First-principles data

ZrVN2 in P4/mmm, tetragonal by RPA@PBEsol (remark: doubtful: it includes the strain energy of another functional's geometry) → energy of mixing from ZrN and VN in the Fm-3m structure 101.3 meV/atom
ZrV3N4 in Pm-3m, cubic by DFT-PBEsol (remark: doubtful: the cell and its end members may not have kept one structure) → energy of mixing from ZrN and VN in the Fm-3m structure 141.9 meV/atom